[DFT-PBEsol] ordered Fe2Co3Al0.5Ga0.5 (space group No. 139) (remark: doubtful: it includes the strain energy of another functional's geometry): mixing energy relative to Fe2Co3Al and Fe2Co3Ga in the P4/mmm structure = -0.458 meV/atom